DFT results

Compound, Space group, Method, Electronic density of states at the Fermi level N(E_F) [per eV per atom]
Ag2Te, P4212, r2SCAN+rVV10, 0.015
Ni4Pt5Ag, P4/mmm, r²SCAN, 0.85